First-principles data

SrZn2Sb2 (Amm2) | r2SCAN+rVV10 | mean atoms-in-molecules (AIM) charge on Sr 1.42 e | mean atoms-in-molecules (AIM) charge on Zn 0.34 e | mean atoms-in-molecules (AIM) charge on Sb -1.05 e
Y3Cu3Al8 (Immm) | r2SCAN | mean atoms-in-molecules (AIM) charge on Y 1.54 e | mean atoms-in-molecules (AIM) charge on Cu -1.61 e | mean atoms-in-molecules (AIM) charge on Al 0.03 e
Mo2Ni3Si (Amm2) | r2SCAN | mean atoms-in-molecules (AIM) charge on Mo 0.58 e | mean atoms-in-molecules (AIM) charge on Ni -0.44 e | mean atoms-in-molecules (AIM) charge on Si 0.15 e
AgTeO4 (P-1) | r2SCAN | mean atoms-in-molecules (AIM) charge on Ag 1.08 e | mean atoms-in-molecules (AIM) charge on Te 3.44 e | mean atoms-in-molecules (AIM) charge on O -1.13 e